Simulation summary

Calculations on an O atom (bonded to 1 In, 1 Ga and 2 Zn at 1.86 to 2.24 Å) in a-InGaZnO4 obtained at a quenching rate of 3 K ps⁻¹ (quenched sample no. 8, free of defects) with HSE06 on r2SCAN geometries (remark: such values missed their lab check; a learned potential made the glass) yield a quadrupole coupling C_Q of ¹⁷O of 2.85 MHz.